Computed values

| Crystal | Case | Method | Sn-N distance at the transition state (a bond that the reaction breaks) [Å] | Lower bound on the transition state's imaginary frequency [cm-1] |
|---|---|---|---|---|
| hydroxylated β-Ga₂O₃(010) surface (5.8 terminal OH nm⁻², 5.8 bridging OH nm⁻²) | reaction O-SnMe(NMe2)2* + H2O → O-SnMe(NMe2)(OH)* + HNMe2 (co-reactant's ligand exchange; following O-H* + SnMe(NMe2)3 → O-SnMe(NMe2)2* + HNMe2; the grafted Sn is bonded to one O and one OH of the surface), in-plane supercell area 1.37 nm² | r²SCAN+rVV10 | 2.12 | 87 |